Calculated properties

According to DFT-r2SCAN, Ba₂PtRh (space group #38) has a Ba 5d partial density of states at the Fermi level per eV per Ba atom of 0.29, a Rh 4d partial density of states at the Fermi level per eV per Rh atom of 0.60 and a Pt 5d partial density of states at the Fermi level per eV per Pt atom of 0.32.

At the DFT-r2SCAN level, CrW₇ (space group #166) shows a W 5d partial density of states at the Fermi level per eV per W atom of 0.32 and a Cr 3d partial density of states at the Fermi level per eV per Cr atom of 0.72.

According to DFT-r2SCAN, CaGe₄Sr (space group #71) has a Sr 4d partial density of states at the Fermi level per eV per Sr atom of 0.28, a Ca 3d partial density of states at the Fermi level per eV per Ca atom of 0.21, a Ge 4s partial density of states at the Fermi level per eV per Ge atom of 0.062 and a Ge 4p partial density of states at the Fermi level per eV per Ge atom of 0.27.

According to DFT-r2SCAN, trigonal erbium trihydride has an Er 5d partial density of states at the Fermi level per eV per Er atom of 0.014 and a H 1s partial density of states at the Fermi level per eV per H atom of 0.003.

According to DFT-r2SCAN, MnPt12Al3 (space group P4/mmm) has a Mn 3d partial density of states at the Fermi level per eV per Mn atom of 0.32, a Pt 5d partial density of states at the Fermi level per eV per Pt atom of 0.81 and an Al 3p partial density of states at the Fermi level per eV per Al atom of 0.095.

According to DFT-r2SCAN, AuGaMg₄ (space group #166) has an Au 5d partial density of states at the Fermi level per eV per Au atom of 0.023, a Ga 4s partial density of states at the Fermi level per eV per Ga atom of 0.048 and a Ga 4p partial density of states at the Fermi level per eV per Ga atom of 0.80.

According to DFT-r2SCAN, In₁₂RhY₄ (space group #229) has an Y 4d partial density of states at the Fermi level per eV per Y atom of 0.40, a Rh 4d partial density of states at the Fermi level per eV per Rh atom of 0.26, an In 5s partial density of states at the Fermi level per eV per In atom of 0.045 and an In 5p partial density of states at the Fermi level per eV per In atom of 0.17.

According to DFT-r2SCAN, CSn₃Zr₅ (space group #193) has a Zr 4d partial density of states at the Fermi level per eV per Zr atom of 0.96, a Sn 5s partial density of states at the Fermi level per eV per Sn atom of 0.006, a Sn 5p partial density of states at the Fermi level per eV per Sn atom of 0.15 and a C 2p partial density of states at the Fermi level per eV per C atom of 0.17.

At the DFT-r2SCAN level, Ca₇Mg (space group #139) shows a Ca 3d partial density of states at the Fermi level per eV per Ca atom of 0.85.

At the DFT-r2SCAN level, AlPd₈Pt₂ (space group #12) shows a Pd 4d partial density of states at the Fermi level per eV per Pd atom of 1.19, a Pt 5d partial density of states at the Fermi level per eV per Pt atom of 1.60 and an Al 3p partial density of states at the Fermi level per eV per Al atom of 0.15.

According to DFT-r2SCAN, EuPd₂Pt₃ (space group #191) has a Eu 5d partial density of states at the Fermi level per eV per Eu atom of 0.12, a Eu 4f partial density of states at the Fermi level per eV per Eu atom of 3.69, a Pd 4d partial density of states at the Fermi level per eV per Pd atom of 0.59 and a Pt 5d partial density of states at the Fermi level per eV per Pt atom of 0.69.

According to DFT-r2SCAN, Mg₃ScZr₃ (space group #176) has a Sc 3d partial density of states at the Fermi level per eV per Sc atom of 0.73 and a Zr 4d partial density of states at the Fermi level per eV per Zr atom of 1.27.